Crystal, Case, Theory, Remark, Harmonic band position averaged over modes with intensities as weights [cm-1], Harmonic frequency of the deuterated isotopologue (D replacing H) [cm-1]
α-cristobalite SiO2(101) with 4.9 single silanols per nm², "band of the bend of CH bonded to two C and Hf (the 5th highest in wavenumber of 6 such; 2 modes per cell) at the reacting site before the step O-Hf(C5H5)(NMe2)(OH)* + H2O → O-Hf(C5H5)(OH)2* + HNMe2 (earlier: HfCp(NMe2)3 binds at O-H and loses NMe2 as HNMe2, then H2O replaces the grafted group's NMe2 with OH, releasing HNMe2), 1.6 nm² cell", r2SCAN+rVV10, such values missed their lab check in r2SCAN+rVV10, 919, 741